We ran HSE06 on CuSiB6 (C2/m, #12) and found that its calculated band gap is 0.61 eV.
When NaInS2 (Cm) is calculated with r2SCAN+rVV10, the density is 4.07 g/cm³, the energy above competing phases is 50 meV/atom and the cohesive energy is 3.55 eV/atom.
We ran r2SCAN on nitrogen dioxide (NO2) (R3m, #160) and found that its electronic permittivity by r2SCAN is 3.95.
When lithium magnesium silicide (Li2MgSi) (P6_3mc, #186) is calculated with r2SCAN, the formation energy is -0.28 eV per atom.